DFT results

crystal, space group, case, theory, density of states within about 0.4 eV of the Fermi level [states/eV per atom]
ordered Ta0.25Nb0.75Al3, #10, -, r²SCAN+D3(BJ), 0.154
Rh2LaP2, #139, "neutral Rh vacancy (5-fold site), 30-atom simulation cell", HSE06, 0.317